With r²SCAN+rVV10, we obtain for Sr<sub>2</sub>Ti<sub>2</sub>As<sub>2</sub>H<sub>3</sub> (I4/mmm, #139) a net spin moment of 0.0 Bohr magnetons per atom.

With r²SCAN+rVV10, we obtain for TlPb<sub>2</sub>Cl<sub>2</sub>F<sub>5</sub> (R3m, #160) a cell volume per atom of 18 Å^3/atom.

Calculations on the Th-Ir-Pb-Sn compound Th<sub>3</sub>Ir<sub>3</sub>PbSn<sub>2</sub> (Amm2, #38) with DFT (PBEsol) yield a net spin moment of 0.0 Bohr magnetons per atom.

With hybrid DFT (HSE06), we obtain for NaBOTe (Cmc2<sub>1</sub>, #36) a theoretical band gap of 2.4 eV.